Calculated properties

crystal; symmetry; functional; calculated VBM–CBM gap [eV]
YScSe3; Pnma; DFT-r2SCAN; 1.7
K₃Ca(PO₄)₂; #12; DFT-HSE06; 1.6